Computed values

Task: estimate the r2SCAN on rescaled RPBE geometries result for the bound vacancy–chlorine pair in Fe (Im-3m) (ferromagnetic state) (remark: not checked against measurements; the small cell strains the interstitial, raising its energy; this functional tends to overestimate metals' moments).
Answer: common logarithm of the vacancy content per matrix atom that puts half of the Cl in Cl–vacancy complexes at 100 °C -59.5, common logarithm of the vacancy content per matrix atom that puts half of the Cl in Cl–vacancy complexes at 400 °C -33.8 and common logarithm of the vacancy content per matrix atom that puts half of the Cl in Cl–vacancy complexes at 800 °C -21.9

Task: estimate the r2SCAN on r2SCAN+rVV10 geometries result for a surface Ti atom (bonded to 6 O; 1.5 Å below the adsorbate-free surface's top heavy atom) beside intact adsorbed Si(nPr)Cl3 on hydroxylated anatase TiO2(001), with 4.7 terminal OH per nm² (coverage 0.78 per nm²) (remark: the real surface's full reconstruction is left out).
Answer: Bader charge on Ti in the ground state 2.34 e

Q: What does LAK on r2SCAN geometries give for an O atom (of a hydroxyl; neighbours Ga at 1.84 Å (which has 4 O), Ga at 1.95 Å (5 O); H at 0.977 Å; 0.98 Å from the defect) at interstitial H (charge +1; as a hydroxyl; nearest metals Ga at 2.4 Å, Ga at 2.4 Å, Ga at 2.8 Å, Zn at 2.9 Å and Ga at 3.0 Å) in amorphous Ga-Zn-O with Ga:Zn = 5:1 (remark: such values missed their lab check; a learned potential made the glass)?
A: The C_Q(¹⁷O) is 7.30 MHz and the electric-field-gradient (EFG) asymmetry η is 0.75.

Task: estimate the TASK result for interstitial H in the SiO2/Ge(001) interface region (within amorphous SiO2, 5.6 Å off interface 2, attached to 1 O in charge state q = +1, to 1 Si in charge state q = -1) (remark: one site in one model; its depth differs with its charge; the same calculation in HSE06 missed its lab check).
Answer: (+1/-1) charge transition level above the Ge VBM 0.70 eV

Q: What does transition-state theory on r2SCAN+rVV10 give for one triplet O2 molecule in B-doped silica glass with B/Si = 4/15 (simulated as Si30B8O72) (at one cell's bottleneck, in a ring of 6 Si, 2 B and 8 O atoms, centred 2.21 Å from the nearest atom of the undisturbed glass, closest contact O to O 2.47 Å) (remark: not checked against measurements; the glass is a bond-switching model; the search can miss sites where the gas takes an electron or reacts; uncertain by an order of magnitude or more; a real film may be far more permeable)?
A: The log₁₀ gas permeability in mol·m/(m²·s·Pa), that cell, dilute limit, 25 °C is -24.1, the log₁₀ gas permeability in mol·m/(m²·s·Pa), that cell, dilute limit, 200 °C is -20.7, the log₁₀ gas permeability in mol·m/(m²·s·Pa), that cell, dilute limit, 400 °C is -19.0 and the log₁₀ gas permeability in mol·m/(m²·s·Pa), that cell, dilute limit, 900 °C is -17.1.

Q: What does HSE06 on r2SCAN geometries give for an O atom (bonded to 4 In; 2.66 Å from the defect) at an O vacancy holding one H (charge +1; as H on metal; the missing O was bonded to 3 In; nearest metals In at 2.1 Å, In at 2.2 Å, In at 2.3 Å, In at 3.1 Å and In at 3.2 Å) in In2O3 in the amorphous phase (remark: such values missed their lab check; a learned potential made the glass)?
A: The C_Q(¹⁷O) is 1.88 MHz.

Q: What does HSE give for a Si–O defect pair (Si_C–O_C) in 4H-SiC (4H polytype, charge +1, spin 1/2, on the hexagonal site of C and the quasi-cubic site of C, about Cs symmetry, nucleus: O with 3 Si at 1.78 to 1.81 Å, part of the defect, 2.7 Å from the atom with the most spin) (remark: this charge is never the stable one)?
A: The a_iso(¹⁷O) is -139 MHz, the A_dip(¹⁷O) (A∥ = A_iso + 2A_dip) is -8.62 MHz, the ¹⁷O quadrupole coupling constant is 6.57 MHz, the EFG asymmetry (Vxx − Vyy)/Vzz is 0.06, the spin-up minus spin-down electron count in the atom's Voronoi cell is 0.103 electrons and the net s-electron spin within the atom's projector augmented-wave sphere is 0.014 electrons.

Q: What does HSE give for an O vacancy near the interface of Hf0.5Zr0.5O2/SiO2 on Si(001) (2.7 Å into the amorphous SiO2 from interface 2, the first interface of SiO2 with Hf0.5Zr0.5O2, at a site bonded to 2 Si) (remark: one site in one model)?
A: The spin-only total magnetic moment of the supercell, charge state +2 is 0.00 μ_B and the smallest Si-Si interatomic distance across the vacant site (charge state +2) is 4.67 Å.

Task: estimate the LAK on r2SCAN geometries result for an O atom (bonded to 2 In and 2 Ga at 1.86 to 2.62 Å) in amorphous In-Ga-O with In:Ga = 1:2 (defect-free, melt-quenched sample 3) (remark: such values missed their lab check; a learned potential made the glass).
Answer: C_Q(¹⁷O) -2.56 MHz

Q: What does r2SCAN on HSE06 geometries give for a vacancy–Si defect pair (V_N–Si_B) in h-BN (at the measured lattice, charge +1, spin 1/2, about C2 symmetry, nucleus: B with 3 N at 1.43 to 1.44 Å, 2.45 Å from the atom with the most spin, mean of 2 alike) (remark: in a test radical the isotropic part was over 25% off the all-electron value)?
A: The isotropic ¹¹B hyperfine coupling constant is 14.5 MHz and the dipolar hyperfine coupling T of ¹¹B (A∥ = a_iso + 2T) is 1.91 MHz.

Task: estimate the LAK on r2SCAN geometries result for the 12 Ga atoms in amorphous Ga-Zn-O with Ga:Zn = 1:5 (defect-free, melt-quenched sample 3) (remark: such values missed their lab check; a learned potential made the glass).
Answer: mean absolute ⁷¹Ga NQCC (C_Q) over all Ga nuclei 14.3 MHz and mean absolute ⁷¹Ga quadrupolar coupling constant C_Q over the 11 sites coordinated by 4 O atoms 14.9 MHz

Task: estimate the r²SCAN result for interstitial Pt in WO3 (P21/c) (remark: the spin is unsure; a lower state may be missing).
Answer: number of unpaired spins in charge state +6 2, number of unpaired spins in charge state +5 1, number of unpaired spins in charge state +4 0.0, number of unpaired spins in charge state +2 0.0, Pt local moment for q = +6 (PAW sphere) 0.45 μ_B and Pt local moment for q = +5 (PAW sphere) 0.21 μ_B

Q: What does HSE06//r2SCAN+rVV10 give for the removal of one surface atom as GeCl4(g) on Cl-passivated Ge(111) slab, one Cl per top Ge atom, with 9.6 Cl per square nanometre adsorbed on it (1.25 nm^2 surface supercell) (remark: not checked against measurements; a rebuilt layer, which a real surface needn't reach; an upper bound)?
A: The minimum removal energy over the sites sampled, any ligands coming from the surface is 1.32 eV.

Q: What does HSE give for Ba on Hf's site next to interstitial Cu in monoclinic HfO2 (P21/c) (in its lowest form at each charge) (remark: not checked against measurements)?
A: The Ω_rel for q = -3 with EF at the valence-band maximum is 30.7 Å^3, the relaxation volume at charge -3, Fermi level at the bottom of the conduction band is 30.5 Å^3, the change in formation energy per unit tensile biaxial strain in the (001) plane for charge state -3 with the Fermi level at the valence band maximum is -697 meV/% and the strain derivative of the defect formation energy under uniaxial tension along [100], charge state -3, Fermi level at the VBM is -365 meV/%.

Q: What does HSE06-D3(BJ)//r2SCAN+rVV10 give for the etch step (*O)3Si(NH2) + HF(g) + HF(g) → (*O)2SiF(NH2) + *OH + HF(g) (HF breaking the Si-O back bond, with a second HF as the proton's relay) on α-cristobalite SiO2(101) with a surface NH2 density of 4.9 nm⁻² (supercell cross-section 1.63 nm²) (remark: r2SCAN+rVV10 missed its lab check on barriers; a higher saddle may lie on the way; the surface is metastable, as it has a lower form)?
A: The activation energy Ea with respect to the adsorbed reactant state is 1.63 eV, the ΔETS vs. isolated reactants is 0.23 eV and the activation energy of the reverse reaction starting from the adsorbed products is 0.35 eV.

Task: estimate the r2SCAN+rVV10 result for a surface W atom (bonded to H and 10 W, and to 2 C of the adsorbate; 0.1 Å above the adsorbate-free surface's top heavy atom; one of 2 alike) beside the adsorbed product of the step ZnEt* → Zn* + Et* (earlier: ZnEt2 dissociates at its bond to Et) on adsorbate-free W (110) facet (adsorption density 0.88 nm⁻²) (remark: the product may have lower forms).
Answer: tungsten–hydrogen bond length 2.06 Å, length of the shortest tungsten–tungsten bond 2.73 Å, largest bond length d(W–W) 3.18 Å, shortest W(surface)–C(adsorbate) bond length 2.26 Å and maximum bond length r_max(W–C_ads) 2.53 Å

Q: What does DD-r2SCAN give for a Mn–B defect pair (Mn_Ga–B_Ga) in wurtzite GaN (P63mc) (most stable geometry for each charge state) (remark: not checked against measurements)?
A: The Ω_rel for q = -1 with EF at the valence-band maximum is -8.5 Å^3, the relaxation volume at charge -1, Fermi level at the bottom of the conduction band is -14.6 Å^3, the change in formation energy per unit tensile biaxial strain in the (001) plane for charge state -1 with the Fermi level at the valence band maximum is 185 meV/%, the lowest slope of formation energy vs. tensile strain among defect orientations, uniaxial stress along [100], charge -1, Fermi level at the valence band maximum is 40 meV/% and the maximum strain derivative of the defect formation energy over orientations, uniaxial tension along [100], charge state -1, Fermi level at the VBM is 76 meV/%.

Q: What does LC-ωPBE-D3(BJ)/SMD//B3LYP-D4 with no outer waters give for the aqueous conversion of [Ce(O2)(H2O)7]²⁺ (distorted tricapped trigonal prismatic, singlet, ligand bound by 2 O) to [Ce(O2)(H2O)5]²⁺ (pentagonal bipyramidal, singlet, ligand bound by 2 O) (balanced by liquid water; ligand, in any protonation state: peroxide) (remark: not checked against measurements)?
A: The standard Gibbs energy change at 25 °C is -4.4 kJ/mol.

Task: estimate the r²SCAN result for Co substituting for Cu at the coincidence interface of Al-terminated θ-CuAl2(001) with N-terminated WC-type TaN(0001) (most stable site, one solute atom per 1.08 nm², matched at 3:15 surface cells, rotated by 15°, TaN strained by 0.1% and -3.7%) (remark: an idealized interface, with no sites tried inside the TaN).
Answer: nearest Al neighbour distance from the Co solute 2.44 Å, nearest Cu neighbour distance from the Co solute 2.67 Å, Bader partial charge of the Co impurity atom -3.05 e, Hirshfeld magnetic moment of the cobalt solute 0.00 μ_B and cobalt solute atomic volume from Voronoi analysis 12.4 Å^3

Q: What does r2SCAN+rVV10//rev-vdW-DF2 give for the reaction Cu(dmap)2* → Cu(dmap)* + dmap* on Al-terminated θ-CuAl2(001) precovered with 5.5 C2H5 per nm² (1.83 nm² cell, dmap: 1-dimethylamino-2-propoxide) (remark: the same calculation in rev-vdW-DF2 missed its lab check on clean surfaces' barriers; the surface itself rearranges; the layer rearranges into a higher form than its reference, and a lower one may exist; any barrier to entering the layer is left out)?
A: The ETS − E(gas-phase reactant) is -0.59 eV.

Task: estimate the r2SCAN+rVV10 result for the ligand transfer F* + TiCl4 → Cl* + TiFCl3, which hands Cl to a top Al atom (originally bonded to 2 O and 2 F) on fluorinated α-Al2O3(0001), with 10.2 F per nm² (1.37 nm² cell) (remark: this method missed its lab check on barriers; a higher saddle may lie on the way; a lower path may exist; a more strongly bound state lies off this path; the starting site has a lower form).
Answer: overall activation barrier including product desorption (maximum energy increase from any state to a subsequent one) 1.01 eV

Q: What does r²SCAN give for a Zn atom (bonded to 4 O; 2.48 Å from the defect) at interstitial H (charge +1; as a hydroxyl; nearest metals Zn at 2.5 Å, Ga at 2.5 Å, Zn at 2.6 Å, Zn at 2.9 Å and Zn at 3.1 Å) in amorphous Ga-Zn-O with Ga:Zn = 1:2 (remark: not checked against measurements; a learned potential made the glass; without the cell's charged background, about 0.2 eV higher per unit of positive charge; with the core hole its sign may differ)?
A: The initial-state Zn 1s core-level binding energy shift relative to the Zn average in the defect-free film is 0.00 eV and the initial-state Zn 1s core-level binding energy shift relative to the same atom in the defect-free structure is 0.65 eV.

Q: What does rev-vdW-DF2 give for SiI3 on the Ni/Si-terminated NiSi(010) surface (b < a < c setting) (remark: an adsorbate has partly split; some starts fell apart, so it may be short-lived)?
A: The Bader charge on the adsorbate (net) is -0.46 e, the ΔΦ upon adsorption (1 adsorbate per 1.16 nm²) is -0.18 eV and the highest harmonic vibrational frequency of the adsorbate is 265 1/cm.

Q: What does r2SCAN+rVV10 give for F-bearing fluorinated hexagonal La2O3(0001), restructured, after 5.0 HF/nm² have adsorbed (1.20 nm^2 surface supercell) (remark: a rebuilt layer, which a real surface needn't reach)?
A: The change in vacuum level on surface modification, aligned to the potential in the slab interior is -0.52 eV.